First-principles data

HISS + transition-state theory with r2SCAN prefactors run on (N2)_i in low-density a-InGaZnO4 (ρ = 5.24 g cm⁻³), mean across sites adjacent to voids (remark: a learned potential made the glass; not checked against measurements; a lower hop is often missed; one hop doesn't show how mobile it is) finished: log10 of the lowest-barrier hop's rate per second, charge 0, N2 moving to another site, at 100 °C = -13.6, log10 of the lowest-barrier hop's rate per second, charge 0, N2 moving to another site, at 250 °C = -6.4, log10 of the lowest-barrier hop's rate per second, charge 0, N2 moving to another site, at 400 °C = -2.4
HSE06 + transition-state theory with r2SCAN prefactors run on an interstitial O2 molecule in amorphous In-Ga oxide (In:Ga = 1:2), mean over sites beside voids (remark: a learned potential made the glass; not checked against measurements; it may sooner change its charge at most sites; a lower hop is often missed; one hop doesn't show how mobile it is) finished: log10 of the lowest-barrier hop's rate per second, charge 0, O2 moving to another site, at 100 °C = -9.3, log10 of the lowest-barrier hop's rate per second, charge 0, O2 moving to another site, at 250 °C = -3.2, log10 of the lowest-barrier hop's rate per second, charge 0, O2 moving to another site, at 400 °C = 0.2
HSE06 (relaxed in HSE06) + transition-state theory with r2SCAN prefactors run on one H sitting in an O vacancy of amorphous In-Nb oxide having In:Nb = 5:1, averaged over sites (remark: a learned potential made the glass; not checked against measurements) finished: log₁₀ Γ (Γ in s⁻¹), minimum-barrier hop from metal-bonded H to hydroxyl, charge +1, T = 100 °C = -2.9, log₁₀ Γ (Γ in s⁻¹), minimum-barrier hop from metal-bonded H to hydroxyl, charge +1, T = 250 °C = 1.7, log₁₀ Γ (Γ in s⁻¹), minimum-barrier hop from metal-bonded H to hydroxyl, charge +1, T = 400 °C = 4.4
DD-PBE0 + transition-state theory with r2SCAN prefactors run on Cl interstitial in amorphous In-Ga-Zn-O (In:Ga:Zn = 1:3:2), averaged over sites (remark: a learned potential made the glass; not checked against measurements; a lower hop is often missed; one hop doesn't show how mobile it is) finished: log10 of the lowest-barrier hop rate per second, charge -1, Cl moving to another site, at 100 °C = -5.5, log10 of the lowest-barrier hop rate per second, charge -1, Cl moving to another site, at 250 °C = -0.2, log10 of the lowest-barrier hop rate per second, charge -1, Cl moving to another site, at 400 °C = 2.7